First-principles data

| compound | symmetry | system | theory | remark | mass enhancement of the quasiparticles |
|---|---|---|---|---|---|
| ordered Mo0.5W0.5 | P4/nmm | 2 + 2 superlattice | PBEsol+DMFT | doubtful: the result may have an error that comes from the set-up or the analysis | 1.052 |